DFT results

Formula, Space group, Case, Theory, "Nearest-neighbour distance d_NN of Ir (neighbour: O), charge +1 [Å]", Displacement of Ir from the lattice site in charge state +1 [Å], "Nearest-neighbour distance d_NN of Ir (neighbour: O), charge 0 [Å]", Displacement of Ir from the lattice site in charge state 0 [Å], "Nearest-neighbour distance d_NN of Ir (neighbour: O), charge -1 [Å]", Displacement of Ir from the lattice site in charge state -1 [Å]
rhombohedral BaTiO3, R3m, Ir on Ti's site, DD-RSH-CAM, 1.85, 0.19, 1.96, 0.18, 2.08, 0.17